AgZnHgGaS2Se2 in Cm; hybrid DFT (HSE06); computed E_g: 1.1 eV
Sr2CuP2O8 in C2/m, neutral P vacancy, 26-atom cell; PBEsol+U (remark: not the ground state); cell spin magnetic moment: 3 Bohr magnetons; largest local spin magnetic moment μ_spin: 0.894 Bohr magnetons
MgHf3N(110) in Cmcm, film 6.3 angstroms in thickness; DFT (PBEsol); work function: 3.4 eV
SrCaZn2As3 in P-1, neutral Ca(Sr) defect, 28-atom supercell, elemental reference states; PET-OMat-S+D3(BJ) (machine-learned potential); formation energy E_f: 0.1 eV